DFT results

formula, case, functional, remark, Arrhenius activation energy of the reaction from the adsorbed state at 250 °C [eV], "lg(k/s⁻¹) for the reaction starting from the adsorbed state, 250 °C", lg of the reactive collision probability at the surface at 250 °C
low-cristobalite SiO2(101) carrying 4.9 Si-H moieties per nm², "reaction Ru(tmm)(CO)3 → Ru(tmm)(CO)2* + CO (Ru(tmm)(CO)3 = tricarbonyl(trimethylenemethane)ruthenium), A = 1.63 nm², P = 10 Pa", transition-state theory on rev-vdW-DF2//r2SCAN+rVV10, this method missed its lab check on sticking probabilities; a higher saddle may lie on the way, 1.88, -4.3, -18.9